Computed values

MnSe (R-3m), at 2 GPa by LAK → net magnetic moment μ 0.0 μ_B/atom
Lu2SbBi (R-3m) by PBEsol → electronic DOS in a window of about ±0.2 eV centered on the Fermi energy 0.158 states/eV per atom, avg. Fermi velocity vF 7.563 10⁵ m/s